First-principles data

## CoAl<sub>2</sub> in P-3m1
SevenNet-l3i5 (machine-learned potential) results
bulk modulus: 145 GPa

## CsKAgInCl6 in F-43m
DFT (PBE) results
remark: doubtful
hole mass (harmonic mean over directions): 0.629 m_e